Relaxed structures from a DFT study of COOH adsorbed on Rh(211) precovered with 9.4 CO per nm²

They can include metastable forms and reference structures, such as a clean host or a free molecule. Learned potentials proposed many of the starting structures, and made any amorphous part.

A slab (C11HO12Rh72), relaxed in rev-vdW-DF2 with the first 36 atoms held:
96
Lattice="10.4379 0 0 -2.0876 10.227 0 0 0 25" pbc="T T F"
Rh 9.394 0.852 6
Rh 7.307 2.557 6
Rh 5.219 4.261 6
Rh 3.131 5.966 6
Rh 1.044 7.67 6
Rh -1.044 9.375 6
Rh 3.479 0 6.778
Rh 1.392 1.704 6.778
Rh -0.696 3.409 6.778
Rh 7.654 5.114 6.778
Rh 5.567 6.818 6.778
Rh 3.479 8.523 6.778
Rh 5.915 0.852 7.556
Rh 3.827 2.557 7.556
Rh 1.74 4.261 7.556
Rh -0.348 5.966 7.556
Rh 8.002 7.67 7.556
Rh 5.915 9.375 7.556
Rh 0 0 8.334
Rh 8.35 1.704 8.334
Rh 6.263 3.409 8.334
Rh 4.175 5.114 8.334
Rh 2.088 6.818 8.334
Rh 0 8.523 8.334
Rh 2.436 0.852 9.112
Rh 0.348 2.557 9.112
Rh 8.698 4.261 9.112
Rh 6.611 5.966 9.112
Rh 4.523 7.67 9.112
Rh 2.436 9.375 9.112
Rh 6.959 0 9.89
Rh 4.871 1.704 9.89
Rh 2.783 3.409 9.89
Rh 0.696 5.114 9.89
Rh -1.392 6.818 9.89
Rh 6.959 8.523 9.89
Rh 7.299 2.557 10.632
Rh 5.214 4.258 10.65
Rh 3.14 5.97 10.638
Rh 1.037 7.675 10.639
Rh 9.395 0.853 10.656
Rh -1.048 9.369 10.651
Rh 1.383 1.69 11.424
Rh 9.734 3.399 11.415
Rh 7.643 5.092 11.412
Rh 3.47 8.512 11.416
Rh 5.569 6.793 11.456
Rh 1.377 10.208 11.452
Rh 5.905 0.845 12.198
Rh 3.825 2.549 12.204
Rh 1.762 4.28 12.181
Rh -0.359 5.954 12.189
Rh 7.994 7.665 12.203
Rh 5.914 9.371 12.191
Rh 6.266 3.39 12.972
Rh 2.052 6.805 12.957
Rh -0.017 8.52 12.974
Rh 8.315 1.68 13.103
Rh 4.146 5.08 13.14
Rh 8.305 10.216 13.125
Rh 0.34 2.576 13.689
Rh 4.5 7.642 13.737
Rh 8.634 4.249 13.814
Rh 6.621 5.896 13.777
Rh 2.372 9.299 13.849
Rh 2.406 0.78 13.864
Rh 2.759 3.336 14.542
Rh 0.673 5.11 14.53
Rh 6.937 8.444 14.546
Rh 4.801 10.174 14.54
Rh 4.928 1.765 14.583
Rh -1.312 6.897 14.566
C 9.609 1.27 14.673
C 4.144 6.075 14.907
C 7.791 4.277 15.612
C 2.288 8.759 15.62
C 2.08 0.49 15.663
O 6.817 5.066 15.74
O 9.475 1.2 15.868
C 1.364 3.836 15.941
C 6.197 1.134 16.036
C 4.105 2.925 16.026
C -0.006 6.29 16.017
C 8.249 8.03 16.024
C 5.594 8.936 15.978
O 3.996 5.919 16.062
H 8.84 2.916 16.473
O 8.171 3.615 16.681
O 2.261 8.473 16.733
O 1.915 0.34 16.791
O 1.079 3.492 17.024
O 4.248 3.204 17.147
O 0.203 6.472 17.15
O 8.404 8.299 17.147
O 5.347 8.649 17.081
O 6.413 1.29 17.171

A slab (C11HO12Rh72), relaxed in rev-vdW-DF2 with the first 36 atoms held:
96
Lattice="10.4379 0 0 -2.0876 10.227 0 0 0 25" pbc="T T F"
Rh 9.394 0.852 6
Rh 7.307 2.557 6
Rh 5.219 4.261 6
Rh 3.131 5.966 6
Rh 1.044 7.67 6
Rh -1.044 9.375 6
Rh 3.479 0 6.778
Rh 1.392 1.704 6.778
Rh -0.696 3.409 6.778
Rh 7.654 5.114 6.778
Rh 5.567 6.818 6.778
Rh 3.479 8.523 6.778
Rh 5.915 0.852 7.556
Rh 3.827 2.557 7.556
Rh 1.74 4.261 7.556
Rh -0.348 5.966 7.556
Rh 8.002 7.67 7.556
Rh 5.915 9.375 7.556
Rh 0 0 8.334
Rh 8.35 1.704 8.334
Rh 6.263 3.409 8.334
Rh 4.175 5.114 8.334
Rh 2.088 6.818 8.334
Rh 0 8.523 8.334
Rh 2.436 0.852 9.112
Rh 0.348 2.557 9.112
Rh 8.698 4.261 9.112
Rh 6.611 5.966 9.112
Rh 4.523 7.67 9.112
Rh 2.436 9.375 9.112
Rh 6.959 0 9.89
Rh 4.871 1.704 9.89
Rh 2.783 3.409 9.89
Rh 0.696 5.114 9.89
Rh -1.392 6.818 9.89
Rh 6.959 8.523 9.89
Rh 9.396 0.861 10.643
Rh 7.301 2.559 10.64
Rh 3.134 5.965 10.648
Rh 1.038 7.672 10.642
Rh -1.045 9.367 10.639
Rh 5.214 4.26 10.651
Rh 1.381 1.694 11.411
Rh 9.729 3.403 11.434
Rh 7.65 5.085 11.433
Rh 5.564 6.796 11.446
Rh 3.466 8.517 11.416
Rh 1.377 10.216 11.457
Rh 5.904 0.854 12.201
Rh 3.822 2.558 12.203
Rh 1.746 4.277 12.191
Rh -0.366 5.938 12.206
Rh 7.995 7.657 12.192
Rh 5.921 9.394 12.188
Rh 6.239 3.406 12.975
Rh 2.056 6.815 12.973
Rh -0.008 8.51 12.972
Rh 8.344 10.203 12.955
Rh 8.322 1.667 13.087
Rh 4.147 5.097 13.164
Rh 0.344 2.542 13.714
Rh 6.636 5.937 13.748
Rh 4.517 7.676 13.724
Rh 2.37 0.79 13.845
Rh 2.372 9.321 13.852
Rh 8.598 4.208 14.015
Rh 0.697 5.136 14.544
Rh 6.981 8.53 14.532
Rh 4.822 10.208 14.541
Rh 4.92 1.77 14.585
Rh 2.759 3.344 14.55
Rh -1.313 6.907 14.56
C 9.127 2.312 14.847
C 4.007 6.157 14.896
C 1.859 0.606 15.618
O 6.665 5.308 15.739
C 2.232 8.921 15.655
C 7.666 4.542 15.779
C 6.215 1.184 16.027
O 9.141 1.94 15.996
C 4.148 2.99 16.004
C 1.452 3.954 15.995
O 3.821 6.033 16.049
C 0.048 6.357 15.995
C 8.255 8.051 16.021
C 5.654 9.014 15.976
O 1.581 0.513 16.73
O 2.173 8.731 16.788
H 8.649 3.333 16.871
O 8.005 4.09 16.956
O 4.341 3.329 17.101
O 1.217 3.663 17.102
O 0.289 6.598 17.111
O 5.406 8.724 17.079
O 6.446 1.373 17.154
O 8.398 8.27 17.156

A slab (C11HO12Rh72), relaxed in rev-vdW-DF2 with the first 36 atoms held:
96
Lattice="10.4379 0 0 -2.0876 10.227 0 0 0 25" pbc="T T F"
Rh 9.394 0.852 6
Rh 7.307 2.557 6
Rh 5.219 4.261 6
Rh 3.131 5.966 6
Rh 1.044 7.67 6
Rh -1.044 9.375 6
Rh 3.479 0 6.778
Rh 1.392 1.704 6.778
Rh -0.696 3.409 6.778
Rh 7.654 5.114 6.778
Rh 5.567 6.818 6.778
Rh 3.479 8.523 6.778
Rh 5.915 0.852 7.556
Rh 3.827 2.557 7.556
Rh 1.74 4.261 7.556
Rh -0.348 5.966 7.556
Rh 8.002 7.67 7.556
Rh 5.915 9.375 7.556
Rh 0 0 8.334
Rh 8.35 1.704 8.334
Rh 6.263 3.409 8.334
Rh 4.175 5.114 8.334
Rh 2.088 6.818 8.334
Rh 0 8.523 8.334
Rh 2.436 0.852 9.112
Rh 0.348 2.557 9.112
Rh 8.698 4.261 9.112
Rh 6.611 5.966 9.112
Rh 4.523 7.67 9.112
Rh 2.436 9.375 9.112
Rh 6.959 0 9.89
Rh 4.871 1.704 9.89
Rh 2.783 3.409 9.89
Rh 0.696 5.114 9.89
Rh -1.392 6.818 9.89
Rh 6.959 8.523 9.89
Rh 9.387 0.848 10.648
Rh 7.306 2.558 10.63
Rh 5.208 4.252 10.649
Rh 3.135 5.96 10.645
Rh 1.044 7.668 10.647
Rh -1.056 9.367 10.656
Rh 1.372 1.692 11.408
Rh 9.733 3.402 11.42
Rh 7.647 5.1 11.41
Rh 3.478 8.508 11.408
Rh 1.376 10.216 11.406
Rh 5.56 6.777 11.464
Rh 5.909 0.843 12.184
Rh 3.829 2.553 12.193
Rh 1.749 4.273 12.197
Rh -0.349 5.971 12.194
Rh 8 7.674 12.212
Rh 5.913 9.377 12.195
Rh 8.31 1.718 12.972
Rh 6.264 3.399 12.963
Rh 2.081 6.794 13.058
Rh -0.034 8.496 13.064
Rh 8.291 10.213 13.118
Rh 4.191 5.101 13.155
Rh 2.419 0.838 13.738
Rh 0.3 2.546 13.76
Rh 8.641 4.218 13.809
Rh 6.618 5.911 13.767
Rh 4.521 7.67 13.757
Rh 2.405 9.37 13.798
Rh 6.966 0.036 14.533
Rh 4.919 1.723 14.548
Rh 0.637 5.095 14.531
Rh 2.74 3.345 14.591
Rh -1.369 6.833 14.578
Rh 6.924 8.444 14.574
C -0.02 0.942 14.894
C 2.791 7.655 14.877
C 0.59 9.41 14.877
C 3.978 4.878 15.14
C 7.866 4.315 15.631
O 6.842 5.037 15.731
C 1.172 3.681 15.865
O 10.268 0.725 16.043
C 6.267 1.258 15.991
C 3.597 2.127 16.021
O 2.623 7.424 16.025
C 5.583 9.026 15.989
O 0.35 9.225 16.021
C -0.069 6.206 16.052
C 8.097 7.823 16.097
O 4.283 5.293 16.186
H 9.15 3.27 16.61
O 8.306 3.757 16.739
O 0.794 3.333 16.925
O 6.496 1.522 17.103
O 3.399 1.834 17.131
O 5.298 8.757 17.087
O 0.106 6.345 17.193
O 8.163 7.919 17.253

A slab (C11HO12Rh72), relaxed in rev-vdW-DF2 with the first 36 atoms held:
96
Lattice="10.4379 0 0 -2.0876 10.227 0 0 0 25" pbc="T T F"
Rh 9.394 0.852 6
Rh 7.307 2.557 6
Rh 5.219 4.261 6
Rh 3.131 5.966 6
Rh 1.044 7.67 6
Rh -1.044 9.375 6
Rh 3.479 0 6.778
Rh 1.392 1.704 6.778
Rh -0.696 3.409 6.778
Rh 7.654 5.114 6.778
Rh 5.567 6.818 6.778
Rh 3.479 8.523 6.778
Rh 5.915 0.852 7.556
Rh 3.827 2.557 7.556
Rh 1.74 4.261 7.556
Rh -0.348 5.966 7.556
Rh 8.002 7.67 7.556
Rh 5.915 9.375 7.556
Rh 0 0 8.334
Rh 8.35 1.704 8.334
Rh 6.263 3.409 8.334
Rh 4.175 5.114 8.334
Rh 2.088 6.818 8.334
Rh 0 8.523 8.334
Rh 2.436 0.852 9.112
Rh 0.348 2.557 9.112
Rh 8.698 4.261 9.112
Rh 6.611 5.966 9.112
Rh 4.523 7.67 9.112
Rh 2.436 9.375 9.112
Rh 6.959 0 9.89
Rh 4.871 1.704 9.89
Rh 2.783 3.409 9.89
Rh 0.696 5.114 9.89
Rh -1.392 6.818 9.89
Rh 6.959 8.523 9.89
Rh 9.393 0.848 10.644
Rh 7.305 2.554 10.646
Rh 3.128 5.957 10.637
Rh 1.044 7.67 10.639
Rh -1.04 9.379 10.637
Rh 5.226 4.264 10.651
Rh 9.723 3.403 11.436
Rh 5.559 6.799 11.437
Rh 3.473 8.51 11.426
Rh 1.383 10.222 11.426
Rh 1.383 1.694 11.457
Rh 7.652 5.095 11.457
Rh 5.918 0.856 12.201
Rh 3.836 2.545 12.212
Rh 1.738 4.255 12.188
Rh -0.363 5.958 12.208
Rh 8.003 7.664 12.198
Rh 5.91 9.362 12.191
Rh 8.36 1.69 12.975
Rh 4.145 5.096 12.962
Rh 2.081 6.804 12.963
Rh 0.004 8.508 12.963
Rh 8.344 10.219 12.975
Rh 6.248 3.377 13.071
Rh 0.338 2.535 13.718
Rh 2.432 9.319 13.745
Rh 6.568 5.956 13.842
Rh 2.39 0.77 13.858
Rh 4.481 7.628 13.911
Rh 8.713 4.207 13.984
Rh 2.809 3.435 14.537
Rh 7.031 0.082 14.559
Rh 4.852 1.667 14.591
Rh 0.786 5.221 14.554
Rh -1.321 6.898 14.568
Rh 7.02 8.602 14.552
C 6.823 4.169 14.905
C 3.141 8.3 15.309
C 5.378 6.58 15.381
C 2.014 0.184 15.573
O -0.256 2.51 15.744
C 9.412 3.508 15.741
C 2.257 4.827 15.904
C 0.102 6.579 15.938
C 6.491 10.062 15.854
O 6.468 3.856 15.994
C 6.05 0.972 16.088
C 3.783 2.555 16.076
C 8.079 7.753 16.071
O 2.906 8.177 16.449
O 5.257 6.376 16.525
O -0.286 10.081 16.654
O 8.955 0.278 16.867
O 9.016 4.016 16.897
O 2.608 5.194 16.952
O 0.384 6.941 17.009
O 3.677 2.498 17.236
O 8.003 7.711 17.233
O 6.109 0.983 17.251
H 9.383 3.475 17.635

A slab (C11HO12Rh72), relaxed in rev-vdW-DF2 with the first 36 atoms held:
96
Lattice="10.4379 0 0 -2.0876 10.227 0 0 0 25" pbc="T T F"
Rh 9.394 0.852 6
Rh 7.307 2.557 6
Rh 5.219 4.261 6
Rh 3.131 5.966 6
Rh 1.044 7.67 6
Rh -1.044 9.375 6
Rh 3.479 0 6.778
Rh 1.392 1.704 6.778
Rh -0.696 3.409 6.778
Rh 7.654 5.114 6.778
Rh 5.567 6.818 6.778
Rh 3.479 8.523 6.778
Rh 5.915 0.852 7.556
Rh 3.827 2.557 7.556
Rh 1.74 4.261 7.556
Rh -0.348 5.966 7.556
Rh 8.002 7.67 7.556
Rh 5.915 9.375 7.556
Rh 0 0 8.334
Rh 8.35 1.704 8.334
Rh 6.263 3.409 8.334
Rh 4.175 5.114 8.334
Rh 2.088 6.818 8.334
Rh 0 8.523 8.334
Rh 2.436 0.852 9.112
Rh 0.348 2.557 9.112
Rh 8.698 4.261 9.112
Rh 6.611 5.966 9.112
Rh 4.523 7.67 9.112
Rh 2.436 9.375 9.112
Rh 6.959 0 9.89
Rh 4.871 1.704 9.89
Rh 2.783 3.409 9.89
Rh 0.696 5.114 9.89
Rh -1.392 6.818 9.89
Rh 6.959 8.523 9.89
Rh 9.386 0.843 10.65
Rh 7.308 2.558 10.649
Rh 5.211 4.253 10.647
Rh 3.128 5.955 10.632
Rh -1.045 9.368 10.648
Rh 1.057 7.653 10.671
Rh 1.381 1.695 11.42
Rh 9.734 3.399 11.425
Rh 7.646 5.097 11.412
Rh 5.546 6.802 11.402
Rh 3.473 8.531 11.42
Rh 1.379 10.214 11.408
Rh 5.905 0.867 12.206
Rh 3.822 2.563 12.202
Rh 1.731 4.255 12.182
Rh -0.372 5.963 12.202
Rh 8.015 7.672 12.194
Rh 5.923 9.391 12.195
Rh 8.318 1.675 13.05
Rh 2.11 6.839 12.993
Rh -0.004 8.487 12.972
Rh 6.211 3.401 13.071
Rh 4.156 5.145 13.102
Rh 8.339 10.181 13.066
Rh 2.431 0.812 13.727
Rh 6.599 5.994 13.722
Rh 4.538 7.691 13.692
Rh 8.668 4.243 13.846
Rh 2.362 9.336 13.846
Rh 0.314 2.499 13.872
Rh 4.811 10.212 14.547
Rh 4.851 1.681 14.596
Rh 2.769 3.408 14.564
Rh 0.648 5.094 14.596
Rh -1.384 6.866 14.61
Rh 6.925 8.474 14.558
C 6.827 4.317 14.825
C 0.759 0.605 14.865
C 8.941 2.45 14.896
C 3.426 5.385 15.067
O 2.409 6.261 15.06
C 1.801 8.999 15.584
C 1.103 3.517 15.825
C 5.432 8.816 15.891
O 0.645 0.328 16.01
O 8.696 2.162 16.017
O 6.509 4.171 15.979
C 6.086 1.015 16.088
C 3.753 2.481 16.097
C -0.363 6.017 16.117
C 8.065 7.826 16.105
H 4.958 4.96 16.179
O 4.164 5.561 16.156
O 1.464 8.822 16.668
O 0.847 3.197 16.921
O 5.085 8.422 16.937
O 6.21 1.108 17.24
O 3.671 2.441 17.259
O -0.266 5.994 17.277
O 8.077 7.932 17.264

A slab (C10O10Rh72), relaxed in rev-vdW-DF2 with the first 36 atoms held:
92
Lattice="10.4379 0 0 -2.0876 10.227 0 0 0 25" pbc="T T F"
Rh 9.394 0.852 6
Rh 7.307 2.557 6
Rh 5.219 4.261 6
Rh 3.131 5.966 6
Rh 1.044 7.67 6
Rh -1.044 9.375 6
Rh 3.479 0 6.778
Rh 1.392 1.704 6.778
Rh -0.696 3.409 6.778
Rh 7.654 5.114 6.778
Rh 5.567 6.818 6.778
Rh 3.479 8.523 6.778
Rh 5.915 0.852 7.556
Rh 3.827 2.557 7.556
Rh 1.74 4.261 7.556
Rh -0.348 5.966 7.556
Rh 8.002 7.67 7.556
Rh 5.915 9.375 7.556
Rh 0 0 8.334
Rh 8.35 1.704 8.334
Rh 6.263 3.409 8.334
Rh 4.175 5.114 8.334
Rh 2.088 6.818 8.334
Rh 0 8.523 8.334
Rh 2.436 0.852 9.112
Rh 0.348 2.557 9.112
Rh 8.698 4.261 9.112
Rh 6.611 5.966 9.112
Rh 4.523 7.67 9.112
Rh 2.436 9.375 9.112
Rh 6.959 0 9.89
Rh 4.871 1.704 9.89
Rh 2.783 3.409 9.89
Rh 0.696 5.114 9.89
Rh -1.392 6.818 9.89
Rh 6.959 8.523 9.89
Rh 7.303 2.551 10.645
Rh 5.214 4.257 10.645
Rh 3.126 5.962 10.65
Rh 1.034 7.668 10.643
Rh -1.044 9.364 10.644
Rh 9.392 0.847 10.65
Rh 1.384 1.689 11.416
Rh 9.738 3.394 11.421
Rh 7.637 5.093 11.402
Rh 5.553 6.811 11.422
Rh 3.466 8.511 11.417
Rh 1.378 10.21 11.463
Rh 5.903 0.85 12.201
Rh 3.826 2.544 12.202
Rh 1.755 4.269 12.198
Rh -0.349 5.958 12.194
Rh 7.994 7.668 12.195
Rh 5.919 9.39 12.199
Rh 6.256 3.401 12.982
Rh 2.071 6.811 12.971
Rh -0.013 8.506 12.982
Rh 8.346 10.208 12.971
Rh 8.327 1.685 13.095
Rh 4.16 5.086 13.095
Rh 0.346 2.535 13.748
Rh 4.503 7.663 13.749
Rh 8.663 4.276 13.756
Rh 6.632 5.934 13.757
Rh 2.373 0.791 13.857
Rh 2.389 9.303 13.856
Rh 2.779 3.373 14.546
Rh 0.702 5.146 14.541
Rh 6.988 8.533 14.545
Rh 4.838 10.217 14.544
Rh 4.915 1.759 14.584
Rh -1.363 6.851 14.578
C 9.032 2.53 14.85
C 4.847 5.944 14.85
C 1.855 0.55 15.62
C 2.271 8.774 15.627
C 6.199 1.174 16.04
O 8.921 2.35 16.018
C 4.074 2.888 16.045
C 1.48 3.97 15.993
O 4.693 5.796 16.018
C -0.05 6.264 16.034
C 8.209 7.981 16.047
C 5.68 9.067 15.995
O 1.571 0.429 16.727
O 2.219 8.492 16.741
O 1.25 3.68 17.1
O 5.437 8.788 17.102
O 6.409 1.347 17.172
O 4.195 3.118 17.179
O 0.149 6.461 17.165
O 8.341 8.182 17.187
